## reaction WO(Cp)* → W(Cp)* + O* on W(110)
rev-vdW-DF2 results
remark: the barrier may be too low, as DFT didn't follow the whole path
W-O distance in the transition state (breaking bond): 3.01 Å
magnitude of the transition state's imaginary frequency (rigid slab): 14 cm-1
net Bader charge on the adsorbate in the transition state: -0.96 e
zero-point correction to the forward barrier: 0.00 eV

## W(OH)* → W* + OH* step on silicon-terminated tetragonal WSi2(112)
rev-vdW-DF2 results
W-O distance in the transition state (breaking bond): 2.27 Å
magnitude of the transition state's imaginary frequency (rigid slab): 192 cm-1
net Bader charge on the adsorbate in the transition state: -0.34 e
zero-point correction to the forward barrier: -0.01 eV